DFT results

| Crystal | Symmetry | Case | Theory | Result | measured |
|---|---|---|---|---|---|
| TiO<sub>2</sub>-B | - | (001) slab, slab: large | the study of adsorption in HSE06 (starting from r²SCAN's structures) | adsorption energy of OH by HSE06 2.43 eV | - |
| orthorhombic perovskite YGaO<sub>3</sub> | - | - | r²SCAN | shear modulus 94 GPa; Young's modulus 245 GPa | - |
| ordered GaAs<sub>0.875</sub>P<sub>0.125</sub> | F-43m, #216 | - | r²SCAN | density 5.15 g/cm³; energy above competing phases 3 meV/atom; cohesive energy 3.35 eV/atom | - |
| Y<sub>2</sub>ScSiC | Cmcm, #63 | interstitial helium | r²SCAN | change of the cell's net moment with one He atom added 0.68 μB | - |
| paralstonite BaCa(CO<sub>3</sub>)<sub>2</sub> | - | - | r²SCAN | density 3.70 g/cm³; energy above competing phases 0 meV/atom; cohesive energy 6.08 eV/atom | density = 3.62 g/cm³ (paralstonite, X-ray density, X-ray cell) |
| GdCu8Cd3GaGe3Te4Se12 | Cm | - | HSE | calculated band gap 0.9 eV | - |
| BaLa2O4 | Cmcm | - | r²SCAN | formation energy -3.4 eV per atom | - |
| Rb<sub>2</sub>CuZn<sub>2</sub>Ga<sub>2</sub>AlS<sub>8</sub> | Cc, #9 | - | r²SCAN | shear modulus 23 GPa; Young's modulus 59 GPa | - |
| Ca<sub>8</sub>Ta<sub>16</sub>O<sub>31</sub> | Cm, #8 | - | HSE | calculated band gap 1.8 eV | - |
| Ag<sub>2</sub>HgSnSe<sub>3</sub>S | Cm, #8 | - | HSE | calculated least direct gap 0.60 eV | - |
| NaTi<sub>2</sub>TaN<sub>4</sub> | R3m, #160 | - | r²SCAN | magnetic moment 0.0 μB per atom | - |
| rock-salt SrO | Fm-3m, #225 | - | r²SCAN | mean linear thermal expansion at 300 K in the full quasi-harmonic approximation by r2SCAN 13.2 10⁻⁶/K; share of the positive part of the expansion at 300 K that modes with a negative Grüneisen parameter cancel, by r2SCAN 0.00 % | linear thermal expansion coefficient = 13.9 10⁻⁶/K (293 to 1473 K) |
| Sr<sub>9</sub>O<sub>6</sub>N<sub>2</sub> | P-31m, #162 | - | HSE | calculated band gap 1.1 eV | - |
| Dion–Jacobson layered perovskite CsBa<sub>2</sub>Ta<sub>3</sub>O<sub>10</sub> | - | - | r²SCAN | shear modulus 53 GPa; Young's modulus 135 GPa | - |
| γ-MnSe | - | - | r²SCAN+rVV10 | density-of-states mass of the electrons 3.16 mₑ; density-of-states mass of the holes 3.69 mₑ; electrons' least distance to the next band, among the states near their edge 0.00 eV; electron mass in the lightest direction 2.06 mₑ; electron mass in the heaviest direction 2.12 mₑ; distance from the electrons' edge to the other spin's 0.00 eV | - |
| LiBC | I4<sub>1</sub>md, #109 | - | HSE | calculated band gap 0.0 eV | - |
| Ta<sub>2</sub>ReAu<sub>2</sub> | I4/mmm, #139 | - | vdW-DF-cx | volume 17 Å³ per atom | - |
| KAlHfSiN<sub>4</sub> | P2<sub>1</sub>/m, #11 | - | HSE | calculated least direct gap 2.71 eV | - |
| Ca3ZnC | Pm-3m | (111) surface | r²SCAN | surface energy 0.4 J/m² | - |
| CaCdIn(OH)S<sub>3</sub> | R3m, #160 | - | HSE06+D3 | calculated band gap 2.0 eV | - |
| LiIrAl<sub>2</sub> | Fm-3m, #225 | - | r²SCAN | density 7.78 g/cm³; energy above competing phases -30 meV/atom; cohesive energy 4.75 eV/atom; states at Fermi level 0.37 per eV per atom | - |
| Sr<sub>16</sub>Au<sub>2</sub>Zr<sub>3</sub>Ti<sub>11</sub>O<sub>48</sub> | P1, #1 | - | r²SCANh | formation energy -3.2 eV per atom | - |
| AlIr<sub>2</sub>O<sub>6</sub> | Cmmm, #65 | - | r²SCAN | formation energy -1.5 eV per atom | - |
| Y<sub>3</sub>NiSb<sub>3</sub> | I-4m2, #119 | - | r²SCAN | bulk modulus 74 GPa | - |
| TlCu<sub>5</sub>S<sub>3</sub> | Cmcm, #63 | - | HSE | calculated band gap 0.5 eV | - |
| GaAl<sub>15</sub>C<sub>4</sub>O<sub>16</sub> | Pm, #6 | - | r²SCAN | shear modulus 72 GPa; Young's modulus 183 GPa | - |
| TaIr<sub>4</sub>Ge | Cm, #8 | (001) slab | r²SCAN | surface energy 0.6 J/m² | - |
| Li<sub>5</sub>Ge<sub>2</sub>BO<sub>8</sub> | P1, #1 | - | B3LYP | formation energy -2.2 eV per atom | - |
| Hf5TlB8Bi | P3m1 | - | GGA-PBEsol | density 12.03 g/cm³; energy above competing phases 48 meV/atom; states at Fermi level 0.11 per eV per atom | - |
| Li<sub>4</sub>GeSiO<sub>6</sub> | Pmn2<sub>1</sub>, #31 | - | r²SCAN | density 3.06 g/cm³; energy above competing phases 6 meV/atom; cohesive energy 5.09 eV/atom | - |
| K<sub>2</sub>NiTe<sub>2</sub> | Immm, #71 | - | HSE | calculated least direct gap 2.24 eV; calculated band gap with spin-orbit coupling 1.15 eV | - |
| Li<sub>2</sub>MgHfZrN<sub>4</sub> | P3m1, #156 | - | r²SCAN | formation energy -1.4 eV per atom | - |